DFT results

CsZn4(BO3)(PO4)2 in P21/m
functional: r²SCAN shifted to the HSE06 gap
static refractive index n(0): 1.59
optical dielectric constant: 2.53
n(589 nm): 1.60
long-wavelength refractive-index anisotropy: 0.028
refractive-index anisotropy at 589 nm: 0.029
Abbe number Vd: 66

BiI2F in Immm, no. 71
functional: r²SCAN shifted to the HSE06 gap + spin-orbit coupling
static refractive index n(0): 2.58
optical dielectric constant: 6.68
n(589 nm): 3.35
long-wavelength refractive-index anisotropy: 1.012
refractive-index anisotropy at 589 nm: 2.035
lowest photon energy with direct absorption coefficient α_dir ≥ 1 μm⁻¹: 2.15 eV